## alpha-CsSb (space group P212121)
r2SCAN results
density: 4.38 g/cm³
energy above competing phases: -38 meV/atom
cohesive energy: 2.23 eV/atom
experiment: density 4.58 g/cm³ (X-ray)

## Nb4O5 (space group I4/m, #87)
r2SCAN results
density: 7.57 g/cm³
energy above competing phases: 312 meV/atom
cohesive energy: 6.55 eV/atom
states at Fermi level: 0.33 per eV per atom

## sulvanite Cu3NbS4
r2SCAN results
density: 4.14 g/cm³
energy above competing phases: -59 meV/atom
cohesive energy: 4.46 eV/atom

## STi (space group P-6m2, #187)
r2SCAN results
density: 4.47 g/cm³
energy above competing phases: -124 meV/atom
cohesive energy: 5.47 eV/atom
states at Fermi level: 0.15 per eV per atom
experiment: STi (P63/mmc): density 4.57 g/cm³ (x-ray)

## MgNi2Sc6 (space group Immm, #71)
r2SCAN results
density: 3.67 g/cm³
energy above competing phases: 26 meV/atom
cohesive energy: 4.12 eV/atom
states at Fermi level: 1.23 per eV per atom

## Hg2SnTh (space group I4/mmm, #139)
r2SCAN results
density: 12.08 g/cm³
energy above competing phases: 59 meV/atom
cohesive energy: 2.85 eV/atom
states at Fermi level: 0.58 per eV per atom

## NaP2S6Sb (space group P2_1, #4)
r2SCAN results
density: 2.79 g/cm³
energy above competing phases: 5 meV/atom
cohesive energy: 3.33 eV/atom

## CaPb3Te4 (space group Cmmm, #65)
r2SCAN+rVV10 results
density: 7.20 g/cm³
energy above competing phases: 14 meV/atom
cohesive energy: 3.53 eV/atom

## Sr16V12O39 (space group P1)
r2SCAN+U results
density: 5.25 g/cm³
energy above competing phases: -1 meV/atom
states at Fermi level: 0.03 per eV per atom

## Cu2SnTeS2 (space group Cmc21)
r2SCAN results
density: 5.37 g/cm³
energy above competing phases: 54 meV/atom
cohesive energy: 3.50 eV/atom
states at Fermi level: 0.01 per eV per atom

## CCo3DyNi (space group P6/mmm, #191)
r2SCAN results
density: 9.68 g/cm³
energy above competing phases: 130 meV/atom
states at Fermi level: 0.73 per eV per atom

## N5ScTi4 (space group R-3m, #166)
r2SCAN results
density: 5.19 g/cm³
energy above competing phases: 2 meV/atom
cohesive energy: 6.66 eV/atom
states at Fermi level: 0.38 per eV per atom